According to GGA-PBE, a (0 0 1)-oriented surface of KI (space group Fm-3m) (18.0 Å film) has an EA of 1.83 eV. As measured, KI (Fm-3m) has an electron affinity of 1.1 eV.
At the LDA level, a freestanding sheet of ZrPtS2Se2 (space group Pm) (1 layer) (remark: doubtful) shows an EA of 5.48 eV.